At the EAM (force field) level, the (100) face of tetragonal FeNi3 (I4/mmm) (5.2 Å thick layer) shows a surface energy per unit area of 1.82 J/m².
According to PET-OMat-S (machine-learned potential), the (100) face of monoclinic Cu4Co (C2/m) (11.0 Å thick layer) has a surface energy per unit area of 1.79 J/m².
At the GGA-PBE level, the (100) face of tetragonal MoO2 (11.5 Å thick layer) (remark: doubtful: it includes the strain energy of another functional's geometry) shows a surface energy per unit area of 1.35 J/m².
According to GGA-PBEsol, the (11-20) face of hexagonal WP (P-6m2) (9.6 Å thick layer) has a surface energy per unit area of 2.67 J/m².
According to SevenNet-0 (machine-learned potential), the (010) face of M'-TaYO4 (10.8 Å thick layer) has a surface energy per unit area of 0.63 J/m².
According to revPBE, the (110) face of cubic CdO (Fm-3m) (10.0 Å thick layer) (remark: doubtful: it includes the strain energy of another functional's geometry) has a surface energy per unit area of 0.95 J/m². In the lab, CdO (Fm-3m) shows a mean surface energy of 0.5 J/m² (rough surface enthalpy from heat of dissolution of powder, heat of solution calorimetry).
At the PET-OMAD-S (machine-learned potential) level, the (10-10) surface of Sn3SeTe2 (P-3m1) (7.6 Å film) shows a surface energy per unit area of 0.39 J/m².
At the GGA-PBE level, the (100) face of monoclinic Ni2Co2Fe (C2/m) (7.1 Å thick layer) (remark: doubtful: it includes the strain energy of another functional's geometry) shows a surface energy per unit area of 2.83 J/m².